Task: estimate the r²SCAN result for triclinic Al16 As5 P10 Si1 in P1, No. 1 (middle pair).
Answer: shortest Si–Si distance 6.697 Å

Task: estimate the r²SCAN result for Ni7SiAl8 in Fd-3m (far pair).
Answer: shortest Si–Si distance 5.002 Å

Q: What does r²SCAN give for monoclinic C8 Ga3 Hf12 Si1 in C2/m, No. 12 (middle pair)?
A: The shortest Si–Si distance is 6.016 Å.

Q: What does r²SCAN give for Y4Ru6SiGe9 in P1 (far pair)?
A: The shortest Si–Si distance is 4.567 Å.

Q: What does r²SCAN give for La8SiSb5Bi2 in I-42d (far pair)?
A: The shortest Si–Si distance is 8.021 Å.